We ran PBEsol on HSE06 geometries on a Si dangling bond (backed by one Ge, one O and one Si) with added Br (charge 0; 0.2 Å into the Si0.75Ge0.25 from the Si0.75Ge0.25/SiO2 interface at the channel's upper face; nearest its centre are Si at 1.1 Å, Br at 1.1 Å and O at 2.4 Å) in a stack of HfO2/SiO2 on strained Si0.75Ge0.25(001) lattice-matched in plane to Si (remark: atoms' shifts narrowly missed their lab check; one small model of the interface; the alloy is an ordered stand-in) and found that its initial-state Si 2p BE with the defect minus that without it, for one atom 1.1 Å from the defect center is 0.70 eV, its initial-state O 1s BE with the defect minus that without it, for one atom 2.4 Å from the defect center is 0.21 eV, its initial-state Ge 2p BE with the defect minus that without it, for one atom 2.7 Å from the defect center is 0.02 eV, its initial-state Si 2p BE with the defect minus that without it, for one atom 2.8 Å from the defect center is 0.06 eV, its initial-state O 1s BE with the defect minus that without it, for one atom 3.0 Å from the defect center is -0.04 eV and its initial-state O 1s BE with the defect minus that without it, for one atom 3.2 Å from the defect center is -0.07 eV. We ran PBEsol on HSE06 geometries on interstitial H (charge +1; 0.6 Å into the Si from the interface; nearest its centre are H at 0.0 Å, Si at 1.6 Å and Si at 1.6 Å) in a stack of (110)Si/SiO2 structure (remark: atoms' shifts narrowly missed their lab check; one small model of the interface) and found that its defect-induced Si 2p core-level binding energy shift (initial-state approximation, mean of 2 atoms at 4.0 Å from the defect centre) is 0.42 eV and its initial-state Si 2p BE with the defect minus that without it, for one atom 4.1 Å from the defect center is 0.34 eV. We ran PBEsol on HSE06 geometries on an O vacancy with added 2 H (charge 0; 1.3 Å into the amorphous SiO2 from the interface at the Si face (0001) of 4H-SiC; nearest its centre are Si at 1.4 Å, H at 1.6 Å and O at 1.7 Å) in a stack of nitrided SiO2 on the polar faces of 4H-SiC (remark: atoms' shifts narrowly missed their lab check; one small model of the interface) and found that its initial-state Si 2p BE with the defect minus that without it, for one atom 1.4 Å from the defect center is -0.49 eV, its initial-state O 1s BE with the defect minus that without it, for one atom 1.7 Å from the defect center is -0.02 eV, its initial-state O 1s BE with the defect minus that without it, for one atom 1.8 Å from the defect center is -0.20 eV, its initial-state N 1s BE with the defect minus that without it, for one atom 2.0 Å from the defect center is -0.04 eV, its initial-state Si 2p BE with the defect minus that without it, for one atom 2.5 Å from the defect center is -0.47 eV and its initial-state Si 2p BE with the defect minus that without it, for one atom 2.8 Å from the defect center is -0.02 eV.